Computed values

formula  case  method  remark  result
OH-terminated α-cristobalite SiO2(101) bearing 4.9 single Si–OH groups per square nanometer  C atom (in C6H17HfN2O2; bonded to 3 H and N; one of 2 alike) of the adsorbed product of the step O-Hf(NEtMe)3* + H2O2 → O-Hf(NEtMe)2(OOH)* + HNEtMe (earlier: Hf(NEtMe)4 binds at O-H and loses NEtMe as HNEtMe), coverage 0.61 per nm²  PBEsol ΔSCF on r2SCAN+rVV10 geometries  its lab check passed, but had no case like this; the product may have lower forms  core-level C 1s binding energy (from the vacuum level of the adsorbate-free surface, calibrated to one measured line) 290.60 eV
adsorbate-free Si(100) with buckled Si-Si dimers in a p(2×2) arrangement  C atom (bonded to O and Co, and to Si of the surface) of intact adsorbed Co(CO)3(NO), coverage 0.85 per nm²  PBEsol ΔSCF on r2SCAN+rVV10 geometries  its lab check passed, but had no case like this; less sure, as electrons probably drifted into a level that the hole pulls down  core-level C 1s binding energy (from the vacuum level of the adsorbate-free surface, calibrated to one measured line) 291.17 eV
hydroxylated monoclinic HfO2(-111), with 2.3 terminal OH and 2.3 bridging OH per nm²  C atom (in C12H30HfN3; bonded to 3 H and C; one of 6 alike) of the adsorbed product of the step O-H* + Hf(NEt2)4 → O-Hf(NEt2)3* + HNEt2, coverage 0.76 per nm²  PBEsol ΔSCF on r2SCAN+rVV10 geometries  its lab check passed, but had no case like this; the product may have lower forms  core-level C 1s binding energy (from the vacuum level of the adsorbate-free surface, calibrated to one measured line) 289.62 eV
bare Ru(0001) surface  C atom (bonded to 3 H and C; C-C 1.53 Å) of intact adsorbed AlEt3, coverage 0.99 per nm²  PBEsol ΔSCF on r2SCAN+rVV10 geometries  its lab check passed, but had no case like this; partly dissociated, with a bond stretched by over 18%  core-level C 1s binding energy (from the Fermi level, calibrated to one measured line) 284.37 eV
clean (0001) face of Al2O3 in the alpha phase  C atom (in C4H12NSi; bonded to 2 H, N and C; one of 2 alike) of reacted SiH3(NEt2) (split into C4H12NSi (on Al and O) and H (on Al)), coverage 0.73 per nm²  r2SCAN ΔSCF on r2SCAN+rVV10 geometries  its lab check passed, but had no case like this; other products may be lower  core-level C 1s binding energy (from the vacuum level of the adsorbate-free surface, calibrated to one measured line) 291.04 eV